First-principles data

Within TASK, Al8Ir in I4/mmm (-1.5% (110) biaxial strain) is found to have a near-Fermi-level density of states (DOS, window half-width ≈ 0.2 eV) of 0.374 states/eV per atom.
Within MACE-MPA-0 (machine-learned potential), CdGeO6Te in P312 is found to have a cell volume per atom of 12.5 Å3/atom.
Within DFT-r2SCAN, C14 Cr2Ti (at p = 6 GPa) is found to have a calculated band gap E_g of 0.00 eV.
Within PET-OMat-S (machine-learned potential), RuSn4 in P3121 is found to have a bulk modulus B_0 of 73 GPa.
Within rev-vdW-DF2, WSnSSe2Te in P3m1 is found to have a cell volume per atom of 23.4 Å3/atom.
ordered Zn0.5Cd0.5S0.25Se0.25Te0.5 in Amm2 (-0.8% (001) biaxial strain) was studied in Stillinger-Weber (force field), where its cell volume per atom equals 27.0 Å3/atom.
Within MACE-MPA-0 (machine-learned potential), Ge2O12Y5 in C2/m is found to have a bulk modulus B_0 of 148 GPa.
Within MS-B86bl, Al5Rh4Ti in P4/mmm (-2.25% (001) biaxial strain) is found to have a near-Fermi-level density of states (DOS, window half-width ≈ 0.2 eV) of 0.281 states/eV per atom, an E_strained − E_unstrained of 11.38 meV atom⁻¹ and an avg. in-plane stress (+ = tension) of -5.970 GPa.
Zr4RuSi4 in C2/m was studied in DFT-r2SCAN, where its cell volume per atom equals 17.2 Å3/atom.
Within DFT-PBEsol, Ag2MgSiTe4 in I-42m is found to have a softest optical mode frequency at q = 0 (negative if unstable) of 30.01 1/cm.
Within HISS, CuNi2Sc3 in P-3m1 is found to have a cell volume per atom of 16.2 Å3/atom.
C8H28F6N2O4V2 in P-1 (at p = 1 GPa) was studied in DD-r2SCANH, where its magnetic moment per atom equals 0.04 Bohr magnetons per atom.
C7H9N in Fdd2 was studied in SCC-DFTB+LJ (tight binding), where its calculated smallest valence-to-conduction band gap at the same k-point equals 4.378 eV.
Within PBE0, Mg6S3SeTe2 in Cm is found to have a calculated smallest valence-to-conduction band gap at the same k-point of 3.328 eV.
LiN3 in R-3m (+2.25% [0001]/[1-100] shear strain) was studied in G0W0+BSE, where its exciton binding energy (lowest direct state) equals 3.188 eV and its refractive index at 589 nm including excitonic effects equals 1.698.
Within MS-B86bl, F6OsRb in R-3m (remark: doubtful) is found to have an effective mass of electrons of 8.97 m₀.
Within DFT-HSE06, Te3Ti in P4/mmm (under biaxial strain of +2% in the (110) plane, other dimensions fixed) is found to have a magnetic moment per atom of 0.44 Bohr magnetons per atom.
CrNi6Bi in P4/mmm was studied in MACE-MPA-0 (machine-learned potential), where its formation energy per atom equals 0.09 eV per atom.
Within DFT-PBEsol, Sn5S3Te2 in Immm is found to have a cell volume per atom of 26.6 Å3/atom.
AuPt4Tb in F-43m was studied in DFT-HSE06, where its magnetic moment per atom equals 1.01 Bohr magnetons per atom.
LaPb2PtSi in I4mm was studied in DFT-PBEsol (remark: without LO-TO splitting), where its highest optical phonon frequency at Γ equals 398 1/cm.
Within TM, K3Na2AuO2Te in P-4m2 is found to have a m_h* (harmonic average over directions) of 1.471 m₀.
Within DFT-HSE06, Hg2MgTe6Zn3 in Pmm2 is found to have a theoretical density of 6.032 g/cm3, a ⟨d_NN⟩ of 2.721 Å, an a of 4.476 Å, a lattice constant b of 4.481 Å, a c-axis length of 19.04 Å and a mean bond length between the Hg site and its 4 nearest neighbours of 2.822 Å.
Within rev-vdW-DF2, TeSeO4 in P-1 (remark: doubtful) is found to have a m_h* (harmonic average over directions) of 1.783 m₀ and a total energy with respect to the Pmmn-ordered phase of -25.79 meV atom⁻¹.